First-principles data

(331) Nb2Ru6B surface in Fm-3m by r2SCAN+rVV10 => vacuum work function 4.5 eV
Nb3Te in Pm-3n, (211) surface by r2SCAN => vacuum work function 3.7 eV
(112) HfMoSi surface in Pnma by r2SCAN+rVV10 => vacuum work function 4.3 eV
Ho2HgPb3 in Cmmm, (131) surface by r2SCAN => vacuum work function 3.8 eV
Hf2CuGe4 in Cmcm, (010) surface by LDA => vacuum work function 4.5 eV
(211) Hf2Ga surface in I4/mcm by r2SCAN => vacuum work function 4.2 eV
AgCu2AsTe4 in I-42m, (102) surface by r2SCAN => vacuum work function 5.2 eV
(001) Pd2SnBi surface in Pmmn by r2SCAN+rVV10 => vacuum work function 4.4 eV